ωB97X-D3(BJ) gives gaseous MnO3Cl⁻ (doublet, anion of: chlorotrioxomanganese) a largest O-Mn-O angle of 118 degrees.